With a mean-field microkinetic model on r2SCAN+rVV10//rev-vdW-DF2 (worse than guessing on published processes), we obtain for the Pt(CH2CHCH2)2/(CH3)2NNH2 thermal ALD process for Pt on Pt(111) (doses: 10 Pa for 2 s then 100 Pa for 10 s, with 5 s purges) (remark: this model missed its lab check; the precursor already loosens a ligand as it lands; the model has no sink for the precursor's carbon, so any that stays limits growth; unlimited, CVD-like growth from an endless supply of gas, with solid C favoured) a net Pt deposition per ALD cycle at 200 °C of 6000 atoms/nm².